{"compound": "cation-first Mg₂Cd₂Se₃Te/In₂PAs at −0.6% strain with As–Cd pairs", "method": "HSE06 with PBE spin-orbit shift and PBE potential alignment", "remark": "positive if it keeps its carrier in the second material", "valence band offset [eV]": 1.06, "conduction band offset [eV]": 0.136}
{"compound": "Rh electrode separated from the Ge(110) substrate by 1 ZnS planes", "method": "GGA-PBEsol", "work of separation [J/m²]": 1.60, "pinning slope S": 0.19}
{"compound": "GaAs co-doped with 10^18 cm⁻³ Be and 10^18.9 cm⁻³ S and grown at 600 °C with an anion share of 0.7", "method": "VASP (PBEsol)", "log10 of the holes per cm³": 10.11, "log10 of the compensating charge per cm³": 18.89, "log10 of the solubility per cm³": 16.79, "supersaturation [eV]": 0.105}
{"compound": "yttrium thiophosphate (YPS₄)", "space_group": "C2/m", "method": "r2SCAN+rVV10", "formation energy [eV per atom]": -1.15}
{"compound": "Ba₂MgO₆Po", "space_group": "Fm3̄m", "method": "HSE", "calculated band gap [eV]": 2.08}
{"compound": "BiPtSb(001) surface", "space_group": "Pca2₁", "method": "RPBE", "adsorption energy of H by RPBE [eV]": 0.08, "adsorption energy of CO by RPBE [eV]": -0.56, "adsorption energy of H less that of CO by RPBE [eV]": 0.64}
{"compound": "BN₃Sr₃", "space_group": "P4/mmm", "method": "DD-r2SCANH with spin-orbit coupling", "excess of the least direct gap over the band gap by DD-r2SCANH [eV]": 0.01}
{"compound": "HS–Si–NH–Si–Br dimer under +0.5% strain", "method": "r2SCAN ΔSCF with a full core hole", "N 1s shift [eV]": -1.10, "Si 2p shift of the right atom [eV]": 1.21}
{"compound": "SrGeN2", "space_group": "I-42d", "method": "HSE", "calculated band gap [eV]": 3.91}
{"compound": "2H-silver(0001) surface", "experiment": "Ag (Fm-3m): work function = 4.7 eV (clean surface)", "method": "r²SCAN", "work function [eV]": 4.37}
{"compound": "hexagonal rhodium monoboride(101̄2) surface", "method": "GGA-PBE", "work function [eV]": 4.97}
{"compound": "Bi₂Mg₂Sr", "space_group": "P3̄m1", "method": "r²SCAN", "net magnetic moment [μB per atom]": 0.00}
{"compound": "chalcopyrite copper indium sulfide", "method": "HSE", "net magnetic moment [μB per atom]": 0.00}
{"compound": "Br₆GdLa", "space_group": "R3", "method": "r2SCAN+rVV10", "remark": "the magnetic order is undecided", "largest atomic moment [μB]": 6.97, "magnetisation [T]": 0.27, "lead of parallel spins over the best other order [meV per magnetic atom]": 0.0}
{"compound": "B₂LaRu₂", "space_group": "Fddd", "method": "GGA-PBE", "density [g/cm³]": 7.91, "energy above competing phases [meV/atom]": -67, "cohesive energy [eV/atom]": 6.56, "states at Fermi level [per eV per atom]": 0.42}
{"compound": "titanyl chloride (TiOCl₂)", "space_group": "Imm2", "method": "r2SCAN+rVV10", "volume [Å³ per atom]": 19.3}
{"compound": "Ac₃Li₂Rh₇(011̄2) surface", "space_group": "R3̄m", "method": "r²SCAN", "surface energy [J/m²]": 1.33}
{"compound": "AsCaCs(101̄1) surface", "space_group": "P6₃/mmc", "method": "r2SCAN+rVV10", "ionization potential [eV]": 2.25}
{"compound": "SiGe:B (5% Ge, N_B = 10^18.5 cm⁻³, T_growth = 900 °C)", "method": "VASP (PBEsol)", "remark": "an upper limit", "log10 of the compensating charge per cm³": 12}
{"compound": "B₂Pt₃", "space_group": "R3̄c", "method": "r²SCAN", "volume [Å³ per atom]": 12.3}
{"compound": "Ba₂CdPd₂(011) surface", "space_group": "Immm", "method": "r²SCAN", "work function [eV]": 2.13}
{"compound": "AuPdRa₂", "space_group": "P2₁/m", "system": "spin-paired calculation", "method": "r²SCAN", "density [g/cm³]": 9.04, "cohesive energy [eV/atom]": 3.21, "states at Fermi level [per eV per atom]": 0.525}
{"compound": "Br₃InLa₃", "space_group": "Pm3̄m", "method": "r2SCAN+rVV10", "surface energy of the lowest termination of the easiest face [J/m²]": 0.37, "work function of the lowest termination of the easiest face [eV]": 2.35}
{"compound": "RhSnTh(112̄1) surface", "space_group": "P6̄2m", "method": "PET-MAD", "adsorption energy of whole N2 by a learned potential, which relaxed the structures [eV]": -0.74}